Calculated properties

* SnGe (space group P-3m1), neutral B interstitial, 36-atom cell: LDA density of states within about 0.4 eV of the Fermi energy 0.456 states/eV per atom
* Ti5Nb (space group P6/mmm), neutral Nb-on-Ti antisite defect (NbTi) (11-fold site), 36 atoms/cell: r2SCAN average nearest-neighbor outward relaxation at the defect site 0.016 Å, largest displacement magnitude among host-lattice atoms 0.042 Å
* MgPbO2 (space group P4mm), isolated sheet, 1-layer-thick film: HSE06@PBE calculated bandgap 3.12 eV
* InGa2AlO6 (space group R3), neutral Al vacancy, 40-atom cell, from the pure elements: LDA E_form 12.80 eV
* Ba2SnTiO6 (space group P4/mmm): PBEsol lattice constant a 4.068 Å, lattice constant c 8.097 Å, theoretical density 6.659 g/cc, avg. NN distance r_NN 2.166 Å, mean separation ⟨d⟩ between titanium and its 6 closest neighbors 2.005 Å
* rutile SnO2, neutral interstitial O (O_i), 24 atoms/cell: PBEsol largest displacement magnitude among host-lattice atoms 0.724 Å
* Mg5CdSe4S2 (space group Cm): LDA E_form -1.23 eV per atom
* In5PAs4 (space group I-4m2), (100) surface, 8.6 Å film: r2SCAN calculated smallest direct gap 1.214 eV
* Al2SbAs (space group P4mm), isolated sheet, 2L: PBE+D3(BJ) calculated bandgap 0.00 eV
* HfSnTe2Se2, isolated sheet: LDA density of states within about 0.4 eV of the Fermi energy 0.312 states/eV per atom
* SnGeO4 (space group P2/c), (001) slab, 10.1 Å slab: PBE γ_surf 1.36 J m-2
* InGaPAs (space group R3m): PBE V/N 25.1 Å³/atom
* rutile TiO2, (100) slab, 9.3 Å slab: WC γ_surf 0.88 J m-2 [expt.: TiO2 (rutile, P42/mnm): mean surface energy = 2.2 J/m² (calorimetry)]
* MgTa2O6 (space group P4_2/mnm), (100) slab, 9.5 Å slab: PBEsol valence band maximum below the vacuum level 8.11 eV
* HfZrTaN3 (space group I4mm): r2SCAN V/N 11.4 Å³/atom
* Ga3Te2Se, isolated sheet: PBE valence band maximum below the vacuum level 5.09 eV